First-principles data

MgZn5Te6 [P3m1] by DFT-PBEsol => conduction-band effective mass 0.10 m_0
ordered Sc2In0.5Al0.5 [P-6m2] by MACE-MPA-0 (machine-learned potential) => elastic stiffness coefficient c44 50.99 GPa, VRH Poisson's ratio 0.219, v_L (polycrystal) 5.738 km/s, transverse sound velocity v_t of the polycrystalline aggregate 3.443 km/s, Debye temperature from elastic constants 402.4 K
GaAl6As7 [I-4m2] by r2SCAN+rVV10 => ΔH_f -0.6 eV/atom
ordered Ge0.75Si0.25 [Pmma] by BLYP => lowest zone-center optical phonon frequency (negative if imaginary) 69.68 cm-1